Calculated properties

With LDA, we obtain for Li₂CaSi₂O₆ in R3̄ a hole effective mass (harmonic mean over directions) of 3.594 m_0.